Simulation summary

Formula, System, Theory, Remark, Result
a shorted capacitor of polar (Pca21) Hf0.5Zr0.5O2 (001) between Ti-ended TiN(111) electrodes, "8 cation planes thick, ordered alloy, rock-salt TiN strained to fit the film, abrupt single-domain model, polarization counted from cubic fluorite, polarized from bottom to top, with one added H atom in the bottom electrode, one per 79 Å², neutral cell, planes counted from the interface that the polarization points away from", r2SCAN+rVV10, not checked against measurements; the film became distorted at an interface, average atoms-in-molecules (AIM) charge per cation in cation layer 7 2.54 e; average atoms-in-molecules (AIM) charge per cation in cation layer 8 1.96 e
zero-bias MIM junction of FE ZrO2(001) (Pca2_1) with Mo(110) on both sides, "8 cation planes thick, bcc Mo strained to fit the film, abrupt single-domain model, polarization counted from cubic fluorite, polarized from bottom to top, with one O moved from the film's outermost layer into the electrode at the bottom interface, one per 80 Å², neutral cell, planes counted from the interface that the polarization points away from", r2SCAN+rVV10, not checked against measurements, average atoms-in-molecules (AIM) charge per cation in cation layer 7 2.67 e; average atoms-in-molecules (AIM) charge per cation in cation layer 8 2.25 e
zero-bias MIM junction of FE Hf0.5Zr0.5O2(001) (Pca2_1) with Nb(110) on both sides, "8 cation planes thick, ordered alloy, bcc Nb strained to fit the film, abrupt single-domain model, polarization counted from cubic fluorite, polarized from bottom to top, with one O moved from the film's outermost layer into the electrode at the bottom interface, one per 79 Å², neutral cell, planes counted from the interface that the polarization points away from", r2SCAN+rVV10, not checked against measurements, average atoms-in-molecules (AIM) charge per cation in cation layer 7 2.66 e; average atoms-in-molecules (AIM) charge per cation in cation layer 8 2.15 e
"short-circuited metal-insulator-metal stack (metal: W(110), insulator: wurtzite AlN(0001))", "8 cation planes thick, bcc W strained to fit the film, abrupt single-domain model, polarized from bottom to top, with one N vacancy in the outermost layer at the bottom interface, one per 42 Å², neutral cell, planes counted from the interface that the polarization points away from", r2SCAN+rVV10, not checked against measurements, average atoms-in-molecules (AIM) charge per cation in cation layer 7 2.39 e; average atoms-in-molecules (AIM) charge per cation in cation layer 8 2.20 e
shorted capacitor of wurtzite AlN (0001) on Pt(111) and under Ti-ended TiN(111), "8 cation planes thick, fcc Pt and rock-salt TiN strained to fit the film, abrupt single-domain model, polarized toward the top interface, planes counted from the interface that the polarization points away from", r2SCAN+rVV10, not checked against measurements; an electrode reconstructed, average atoms-in-molecules (AIM) charge per cation in cation layer 7 2.40 e; average atoms-in-molecules (AIM) charge per cation in cation layer 8 1.48 e
tetragonal (P4mm) PbZr0.5Ti0.5O3(001) sandwiched between short-circuited Ir(001) electrodes, "17 cation planes thick, ending in (Zr,Ti)O2, ordered alloy, fcc Ir strained to fit the film, abrupt single-domain model, planes counted from the interface that the polarization points away from", r2SCAN+rVV10, not checked against measurements, average atoms-in-molecules (AIM) charge per cation in cation layer 7 2.46 e; average atoms-in-molecules (AIM) charge per cation in cation layer 8 1.40 e; average atoms-in-molecules (AIM) charge per cation in cation layer 9 2.46 e; average atoms-in-molecules (AIM) charge per cation in cation layer 10 1.40 e; average atoms-in-molecules (AIM) charge per cation in cation layer 11 2.46 e; average atoms-in-molecules (AIM) charge per cation in cation layer 12 1.40 e